## trigonal Mg9Si2Te12 [P-31m]
r2SCAN+rVV10 results
ionisation energy of a hydrogen-like donor: 18.0 meV
donor Bohr radius: 24.3 angstrom
static dielectric constant for point-charge screening: 16.4

## tetragonal NaGaSe2 [I-42d]
r2SCAN+rVV10 results
ionisation energy of a hydrogen-like donor: 48.77 meV
donor Bohr radius: 17.2 angstrom
static dielectric constant for point-charge screening: 8.6

## Ga8As7P [F-43m]
r2SCAN results
ionisation energy of a hydrogen-like donor: 5.0 meV
donor Bohr radius: 108.2 angstrom
static dielectric constant for point-charge screening: 13.2

## ZnGa2GeAs4 [I-42m]
r2SCAN+rVV10 results
ionisation energy of a hydrogen-like donor: 3.6 meV
donor Bohr radius: 142.4 angstrom
static dielectric constant for point-charge screening: 14.0

## InAlO3 [Pnma]
LDA results
ionisation energy of a hydrogen-like donor: 14.4 meV
donor Bohr radius: 26.6 angstrom
static dielectric constant for point-charge screening: 18.9

## rhombohedral LiAlC [R-3m]
r2SCAN results
ionisation energy of a hydrogen-like donor: 34.5 meV
donor Bohr radius: 17.7 angstrom
static dielectric constant for point-charge screening: 11.7

## tetragonal HgZn4BeTe6 [P-421m]
r2SCAN+rVV10 results
ionisation energy of a hydrogen-like donor: 17.1 meV
donor Bohr radius: 36.5 angstrom
static dielectric constant for point-charge screening: 11.5

## HgSb2O6 [P-31m]
r2SCAN results
ionisation energy of a hydrogen-like donor: 23.2 meV
donor Bohr radius: 25.1 angstrom
static dielectric constant for point-charge screening: 12.4

## tetragonal CuGa2AsS2 [I-4m2]
r2SCAN results
ionisation energy of a hydrogen-like donor: 10.4 meV
donor Bohr radius: 57.4 angstrom
static dielectric constant for point-charge screening: 12.1

## monoclinic Hg3Zn3Se4S2 [C2]
r2SCAN+rVV10 results
ionisation energy of a hydrogen-like donor: 9.8 meV
donor Bohr radius: 46.5 angstrom
static dielectric constant for point-charge screening: 15.8

## Ca3GeSe3S [I-4]
r2SCAN+rVV10 results
ionisation energy of a hydrogen-like donor: 39.9 meV
donor Bohr radius: 12.4 angstrom
static dielectric constant for point-charge screening: 14.4

## monoclinic HgZnGa2As2Se2 [Pm]
r2SCAN+rVV10 results
ionisation energy of a hydrogen-like donor: 4.0 meV
donor Bohr radius: 126.3 angstrom
static dielectric constant for point-charge screening: 14.4

## tetragonal AgCd2InSe4 [I-42m]
r2SCAN results
ionisation energy of a hydrogen-like donor: 10.1 meV
donor Bohr radius: 66.6 angstrom
static dielectric constant for point-charge screening: 10.7

## hexagonal Rb2Si3O7 [P63/mmc]
r2SCAN results
ionisation energy of a hydrogen-like donor: 156.76 meV
donor Bohr radius: 6.5 angstrom
static dielectric constant for point-charge screening: 7.4

## tetragonal HgCdS2 [I-42d]
r2SCAN+rVV10 results
ionisation energy of a hydrogen-like donor: 5.6 meV
donor Bohr radius: 90.4 angstrom
static dielectric constant for point-charge screening: 14.3

## monoclinic Mg2SbN3 [C2/m]
r2SCAN results
ionisation energy of a hydrogen-like donor: 10.7 meV
donor Bohr radius: 36.7 angstrom
static dielectric constant for point-charge screening: 18.4

## monoclinic ZrS3 (zirconium trisulfide) [P21/m]
r2SCAN+rVV10 results
ionisation energy of a hydrogen-like donor: 202.4 meV
donor Bohr radius: 3.8 angstrom
static dielectric constant for point-charge screening: 9.6

## tetragonal LiBaMgInSe4 [I-4]
r2SCAN results
ionisation energy of a hydrogen-like donor: 40.4 meV
donor Bohr radius: 17.4 angstrom
static dielectric constant for point-charge screening: 10.3

## orthorhombic LiMgGaP2 [Fdd2]
r2SCAN results
ionisation energy of a hydrogen-like donor: 36.1 meV
donor Bohr radius: 16.8 angstrom
static dielectric constant for point-charge screening: 11.8

## Bi3InS6 [P21/m]
r2SCAN+rVV10 results
ionisation energy of a hydrogen-like donor: 1.5 meV
donor Bohr radius: 81.1 angstrom
static dielectric constant for point-charge screening: 62.9

## cubic Ra3Ba13O16 [Im-3m]
r2SCAN results
ionisation energy of a hydrogen-like donor: 1.6 meV
donor Bohr radius: 50.0 angstrom
static dielectric constant for point-charge screening: 96.6

## MgIn10Se8S8 [R-3m]
r2SCAN+rVV10 results
ionisation energy of a hydrogen-like donor: 6.4 meV
donor Bohr radius: 72.2 angstrom
static dielectric constant for point-charge screening: 15.5

## cubic Tb2MgS4 [Fd-3m]
r2SCAN results
ionisation energy of a hydrogen-like donor: 48.52 meV
donor Bohr radius: 11.8 angstrom
static dielectric constant for point-charge screening: 12.6

## hexagonal Rb2Si4O9 [P63/m]
r2SCAN results
ionisation energy of a hydrogen-like donor: 193.48 meV
donor Bohr radius: 5.9 angstrom
static dielectric constant for point-charge screening: 6.6